Computed values

compound & space group & method & remark & formation enthalpy [eV/atom] \\
\hline
LaRuCoB2 & I-4m2 & BLYP & doubtful: it includes the strain energy of another functional's geometry & -0.48 \\
BaSr7Pb2Te10 & Amm2 & r²SCAN & - & -1.74 \\
YTaN₂O & Pmc2₁, orthorhombic & r2SCAN+rVV10 & - & -2.30 \\
CrAsTe & Pca2₁, orthorhombic & TPSS & doubtful: it includes the strain energy of another functional's geometry & -0.16 \\
ordered PbHf₀.₅Zr₂.₅O₇ & Pm, monoclinic & GGA-PBEsol & - & -3.09 \\
ordered Cs₀.₇₅Rb₀.₂₅BrF & Amm2, orthorhombic & LAK & doubtful: it includes the strain energy of another functional's geometry & -2.10 \\
ZrMn₂B₂ & I4/mmm, tetragonal & SevenNet-0 (machine-learned potential) & - & -0.63 \\
MgScRhPt & F-43m, cubic & MS-B86bl & doubtful: it includes the strain energy of another functional's geometry & -0.94 \\
TiSn2 & Fddd & HSE & doubtful: it includes the strain energy of another functional's geometry & -0.25 \\
SrCa5Zn4 & P4/mmm & r2SCAN+rVV10 & doubtful: it includes the strain energy of another functional's geometry & -0.16 \\
ScSbS₂ & C2/c, monoclinic & r²SCAN & - & -1.35 \\
In2GaAlSe6 & C2/c & r2SCAN+rVV10 & - & -0.72 \\